- gas-phase protolysis TiCpCl3 + HI → TiCl3I + CpH: CCSD(T)//ωB97X-D3(BJ) (remark: the same calculation in ωB97M-V missed its lab check on transition metals' reaction enthalpies) ΔH of reaction at 298 K 42.9 kJ mol⁻¹
- inward migration of atomic nitrogen at the (100) surface of rhodium, 5.2 at./nm² of adsorbed N (3 per simulation cell), weakest-bound atom migrating from the shallower (≤ 2.15 Å) to the deeper (2.15–4.3 Å) subsurface region, most stable site in each, others as surface spectators: rev-vdW-DF2 (remark: not checked against measurements) overall energy barrier without zero-point correction 1.91 eV, barrier zero-point correction ΔZPE -0.03 eV, pre-exp. factor (300 °C) 8.3e+12 s⁻¹
- adsorbate-free CoSi$_2$(111) cut to expose an intact Si-Co-Si sandwich layer, C atom (bonded to H and 2 C; one of 4 alike) of intact adsorbed HfCp(NMe2)3, areal coverage of 0.91 per square nanometer: r²SCAN ΔSCF on r²SCAN+rVV10 geometries (remark: not checked against measurements; partly dissociated, with a bond stretched by over 18%; the hole is probably overscreened in this small cell; a charge-transfer final state, so the main line may lie higher) core-level C 1s binding-energy shift (relative to C bonded to H, 2 C and Hf in gaseous HfCp(NMe2)3, after adding the adsorbate-free surface's work function) -0.63 eV, final-state (screening) part of the C 1s shift (relative to C bonded to H, 2 C and Hf in gaseous HfCp(NMe2)3, after adding the adsorbate-free surface's work function) -1.19 eV
- zinc-blende GaAs (F$\bar{4}$3m, #216), F-on-As substitution, N↑ − N↓ equivalent to 1 μB at q = +1 and 0 μB at q = 0: DD-r²SCAN (remark: one charge is never the lowest (negative U); it has rearranged away from the named sites; such values missed their lab check) lattice relaxation energy in charge state 0, starting from the relaxed structure of charge state +1 0.82 eV